First-principles data

Formula & Symmetry & Theory & V/N [A^3/atom] \\
\hline
Pd$_{6}$AuIn & P$\bar{6}$m2, no. 187 & r2SCAN meta-GGA & 15.8 \\
Rb$_{4}$CaMn$_{3}$F$_{12}$ & Im$\bar{3}$m, no. 229 & r²SCAN+U & 15.8 \\
Nb$_{2}$RuZn$_{3}$ & P6$_{3}$/mmc, no. 194 & r2SCAN meta-GGA & 14.9 \\
NbMn$_{12}$ & I$\bar{4}$m2, no. 119 & r2SCAN meta-GGA & 14.7 \\